Simulation summary

Formula & Space group & Functional & Remark & ΔEf [eV atom⁻¹] \\
\hline
In2AlGaN3As & Pm, #6 & LDA & doubtful: it includes the strain energy of another functional's geometry & -0.37 \\
V4NiPd & Cmmm, #65 & r2SCAN & - & -0.15 \\
YFe2Ga2C & P4/mmm & LDA & - & -0.47 \\
GaAlAsBi & P3m1 & PBEsol & - & -0.08 \\
CdSiN2 & I-42d & MS0 & - & -0.57 \\
ZrAuIn & F-43m, #216 & LDA & - & -0.52 \\
Si3CN4 & Pm & PBEsol & - & -0.47 \\
TiWGeSi3 & P4mm, #99 & r2SCAN & - & -0.24 \\